First-principles data

With PBEsol on HSE06 geometries, we obtain for the P-vacancy pair (P_{Si}–V_{Si}) in 3C-carborundum (3C polytype, charge 0, spin 3/2, about Cs symmetry) a total spin population on the C atoms of 2.78 electrons, a total spin population on the P atoms of 0.02 electrons and a total spin population on the Si atoms of 0.21 electrons.
Calculations on vanadium incorporated on the Y sublattice in YAG (yttrium aluminium garnet) with DFT-HSE06 (remark: this method missed its lab check) yield a most positive thermodynamically stable charge state of 2 e and a minimum stable charge state of -1 e.
Calculations on the aqueous [Cu(C6H12NO4)(H2O)2]⁺/[Cu(C6H12NO4)(H2O)] couple (one e⁻ consumed, H2O released) (ligand, in any protonation state: bicinate) with LC-ωPBE-D3(BJ)/SMD//B3LYP-D4 with no outer waters and a literature proton hydration energy (remark: the same calculation in ωB97M-V/SMD missed its lab check; the method's mean absolute error on like measurements is 0.44 V) yield an E° vs SHE of 0.02 V.
With LAK on r2SCAN geometries, we obtain for a Zn atom (bonded to 5 O at 2.00 to 2.40 Å) in amorphous In-Zn oxide (In:Zn = 1:5) (defect-free, quenched sample 5) (remark: such values missed their lab check; a learned potential made the glass) a ⁶⁷Zn NQCC (C_Q) of -11.5 MHz.
Calculations on a Cl atom (bonded to Hf, and to Hf of the surface) of intact adsorbed HfCl4 on hydroxyl-covered m-HfO2(-111) with terminal OH at 2.3/nm², bridging OH at 2.3/nm² and H2O at 2.3/nm² (coverage 0.76 per nm²) with r2SCAN ΔSCF on r2SCAN+rVV10 geometries (remark: not checked against measurements; a bond of the surface opens) yield an EB(Cl 2p3/2) − EB(Cl 2p3/2, Cl bonded to Hf in HfCl4 gas) of -2.15 eV, an initial-state component of the Cl 2p3/2 binding energy shift with respect to Cl bound to Hf in gaseous HfCl4 of -0.88 eV and a final-state contribution to the Cl 2p3/2 core-level shift relative to Cl bonded to Hf in gas-phase HfCl4 of -1.27 eV.
Calculations on O at a vacancy of Pd near Pd on Al's site in Al3Pd2 (P-3m1, #164) (replacing one 1a Al atom) with PBEsol + defect scattering theory (remark: not checked against measurements; less reliable, as a host atom has left its site; probably only metastable against splitting into two defects) yield an average residual resistivity per at.% over crystal directions, dilute limit of 35.4 μΩ cm per at.%.
With ωB97M-V//ωB97X-D3(BJ), we obtain for the gas-phase abstraction by OH from Cu(dmap)2, giving Cu(CH3N(CH2)CH2CH(CH3)O)(dmap) and H2O (dmap: 1-dimethylamino-2-propoxide) (remark: this method missed its lab check on transition metals' reaction enthalpies) a ΔHr(T = 298 K) of -156.3 kJ/mol, a free enthalpy of reaction ΔrG at 100 °C and 1 bar of -157.5 kJ/mol, a free enthalpy of reaction ΔrG at 200 °C and 1 bar of -157.6 kJ/mol, a free enthalpy of reaction ΔrG at 300 °C and 1 bar of -157.6 kJ/mol and a free enthalpy of reaction ΔrG at 400 °C and 1 bar of -157.5 kJ/mol.
With DFT-r2SCAN, we obtain for an O atom (bonded to 3 Ga; 2.35 Å from the defect) at an O vacancy with one H 2.6 Å away (charge -1; as H on metal; the missing O was bonded to 4 Ga; the metals nearest to the vacant site are Ga at 1.5 Å, Ga at 1.8 Å, Ga at 2.3 Å, Ga at 2.3 Å and Ga at 3.3 Å) in Ga2O3 (amorphous) (remark: such values missed their lab check; a learned potential made the glass; metals trap two of the electrons) a ¹⁷O quadrupolar coupling constant C_Q of -4.54 MHz and an electric-field-gradient (EFG) asymmetry η of 0.76.